DFT results

P at the Σ11 (113)[1-10] STGB in fcc Ir, substituting for Ir, 1.17 solute atoms per nm²; r²SCAN; shortest P–Ir interatomic distance 2.37 angstrom; q_Bader(P solute) 0.17 e; dilation normal to the GB plane relative to the clean GB -0.02 angstrom
rutile-structured TiO2 with 1 yttrium substituted for titanium and 1 interstitially incorporated hydrogen per 16 formula units, lowest arrangement found, stress-free, space group P1, the ideal rutile cell's axes a ≤ b; GGA-PBEsol (remark: the same calculation in PBEsol on the r2SCAN+rVV10 structure missed its lab check; the rutile cell can't hold a distortion that may lower it); aa component of the electronic dielectric tensor 6.78; ε∞ (E ∥ b) 6.81; cc component of the high-frequency dielectric tensor ε∞ 7.97
P42/nmc HfO2 containing 12.5 cation% V and compensating cation vacancies on 3.12% of the cation sites, stress-free, one quasi-random Hf27V4O64 cell; GGA-PBEsol (remark: not checked against measurements; the tetragonal cell is distorted, and is tetragonal only on average); shortest edge length of the pseudo-cubic unit cell 5.028 angstrom; intermediate pseudocubic lattice constant 5.036 angstrom; long-axis lattice parameter of the pseudocubic cell 5.225 angstrom
amorphous 2:1:1 indium-gallium-zinc oxide, O atom (bonded to 1 In, 1 Ga and 1 Zn; 2.53 Å from the defect) at interstitial H (charge -1; as a hydroxyl; nearest metals Ga at 2.5 Å, Ga at 2.6 Å, In at 2.8 Å, Ga at 3.1 Å and Ga at 3.1 Å); r²SCAN (remark: such values missed their lab check; a learned potential made the glass; it may ionize in a larger cell; metals trap two of the electrons, and in HSE06 such forms are almost never as stable as charge +1; includes a lasting rearrangement of the glass); C_Q (e²qQ/h) of ¹⁷O 4.79 MHz; electric field gradient asymmetry parameter 0.82
Gd,Ge-codoped polar orthorhombic (Pca2_1) HfO2 with Gd on 12.5% and Ge on 6.25% of the cation sites and compensating vacancies on 3.12% of the O sites, stress-free, one quasi-random Hf26Gd4Ge2O62 cell; r²SCAN (remark: not checked against measurements); polycrystalline bulk modulus in the Hill approximation 194 GPa; shear modulus G (VRH) 86 GPa
gaseous MoCl(CO)⁻, quintet, anion of: carbonylchloromolybdenum; ωB97M-V//ωB97X-D3(BJ) (remark: the triplet is spin-contaminated, so the true gap may differ much); electronic energy difference (triplet minus quintet) 0.55 eV
bare Ge(100), with buckled dimers (p(2×2)), surface Ge atom (bonded to 3 Ge, and to O of the adsorbate; 0.7 Å below the adsorbate-free surface's top heavy atom) beside intact adsorbed MeOH, coverage 0.78 per nm²; r²SCAN on r²SCAN+rVV10 geometries; net Bader charge of the germanium atom in the ground state 0.25 e; Bader charge of Ge with the core hole (hole charge included) 0.05 e
gas-phase reaction Ta((CH3)3CN)(N(CH3)2)3 → Ta((CH3)3CN)(CH3NCH2)(N(CH3)2) + HN(CH3)2; transition-state theory on r²SCAN-D4//PBE0-D3(BJ) with Lindemann falloff (remark: the same calculation in ωB97M-V missed its lab check on main-group rates; the saddle lies below the separated products); lg(k_upper / s⁻¹) at 300 °C, 100 Pa of N2 -4.6
W on Ga's site with added H near the interface of amorphous Al2O3 on amorphous InGa3Zn2O8, 0.6 Å into the amorphous InGa3Zn2O8 from interface 1; HSE (remark: one site in one model; includes a wider rearrangement of the stack; the passivant doesn't stay bonded at the defect; an unsure charge correction; not checked against measurements); H binding energy relative to interstitial H 5.5 Å into a-InGa3Zn2O8, positive if bound, EF at the VBM of a-InGa3Zn2O8 1.61 eV; binding energy versus interstitial H 5.5 Å into amorphous InGa3Zn2O8, positive if bound, n-type limit with EF at the a-InGa3Zn2O8 CBM 1.61 eV
m-HfO2 (space group P21/c) with substitutional La at 6.25% and Al at 6.25% of cation sites plus charge-compensating vacancies at 3.12% of O sites, stress-free, one quasi-random Hf28La2Al2O62 cell; LDA (remark: not checked against measurements); shortest edge length of the pseudo-cubic unit cell 5.053 angstrom; intermediate pseudocubic lattice constant 5.138 angstrom; long-axis lattice parameter of the pseudocubic cell 5.219 angstrom
reaction Mo(N(CH3)2)(NH3)* → Mo(N(CH3)2)(NH2)* + H* on Mo/N-terminated β-Mo2N(001); harmonic transition-state theory on rev-vdW-DF2 (remark: this method missed its lab check on barriers); 200 °C forward rate constant, log10(k/s⁻¹) 7.3; 300 °C forward rate constant, log10(k/s⁻¹) 8.2; 400 °C forward rate constant, log10(k/s⁻¹) 8.8; log10 kb (s⁻¹ per site, unit coverages) at 300 °C -1.9
isolated neutral Ag–Cd diatomic system, lowest electronic state found, spin-unrestricted; scalar-relativistic r²SCAN; net number of unpaired electrons at 2.4 Å 1; net number of unpaired electrons at 2.6 Å 1
crystalline InGaZnO4 (R3m) at a substitutional Nb doping level of 3.1×10²¹/cm³ (Zn-site fraction 25%), crystal with Ga and Zn in separate layers, periodic array of neutral dopants, at the undoped r2SCAN lattice, no spin-orbit coupling; r²SCAN (remark: not checked against measurements; one dopant per cell can't show mixed charge states); number of free electrons per dopant atom 1
gas-phase reaction Si(OCH3)3(CH2CH2CH3) + Si(NH2)4 → Si(NH2)(OCH3)2(CH2CH2CH3) + Si(NH2)3(OCH3), second reactant: a molecular model of an amino group; surface modeled: silicon nitride; transition-state theory with Eckart tunneling on ωB97M-V//ωB97X-D3(BJ) (remark: not checked against measurements; a lower saddle may exist); log10 of the ratio of reaction rate to collision rate at 100 °C in the high-pressure limit -18.5; log10 of the ratio of reaction rate to collision rate at 200 °C in the high-pressure limit -16.3; log10 of the ratio of reaction rate to collision rate at 300 °C in the high-pressure limit -14.9; log10 of the ratio of reaction rate to collision rate at 400 °C in the high-pressure limit -13.9
gas-phase reaction Al(CH3CH(CH2)CH3)2Br → Al(CH3CH(CH2)CH3)Br + CH3CH(CH2)CH3; r²SCAN+rVV10//PBE0-D3(BJ) (remark: not checked against measurements); molar reaction enthalpy at 298 K 297.7 kJ/mol
alpha-aluminum(III) oxide, C at an interstitial site, net spin 0 μB at charge 0 and 1 μB at charge -1; HISS (remark: a lower electronic state was found; such values missed their lab check); emission bandwidth at 0 K for electron capture by a center of charge 0 0.76 eV; full width at half maximum of the emission band at 0 K for hole capture at charge -1 0.80 eV